Calculated properties

| Formula | Space group | Case | Functional | Remark | Result |
|---|---|---|---|---|---|
| barium lead hafnium oxide (BaPbHf₂O₆) | P4/mmm | - | r²SCAN | doubtful: it includes the strain energy of another functional's geometry | E_f -3.27 eV per atom |
| magnesium cobalt vanadium oxide (Mg₂CoVO₆) | P2₁/m | - | PBE+U | - | average volume per atom 9.4 Å3/atom |
| HgZnSe2 | P3m1 | +1.6% biaxial strain in the (0001) plane, other dimensions held | SevenNet-0 (machine-learned potential) | - | E(ε) − E(0) 4.408 meV per atom; mean biaxial stress (tension positive) 1.575 GPa |
| Si₃GeO₈ | Cmmm | - | PBEsol | - | E_f -2.51 eV per atom |
| thallium gallium phosphide (TlGaP₂) | R3m | - | PBE+D4 | - | calculated band gap 0.00 eV |
| Ni2CuSn | Fm-3m | - | MACE-MPA-0 (machine-learned potential) | - | Hill shear modulus 27.97 GPa; isotropic Young's modulus in the Voigt–Reuss–Hill (VRH) scheme 79.08 GPa; elastic tensor component C11 153.3 GPa; elastic tensor component C12 152.2 GPa; elastic tensor component C44 90.65 GPa; νH 0.414 |
| barium niobium zirconium oxide (Ba₂NbZrO₆) | P4/mmm | -4.5% biaxial strain in the (100) plane | PBE | - | electronic density of states at the Fermi level N(EF) 0.183 states/eV per atom |
| BaBrI | F4̄3m | at 2 GPa | r²SCAN | - | average volume per atom 40.8 Å3/atom |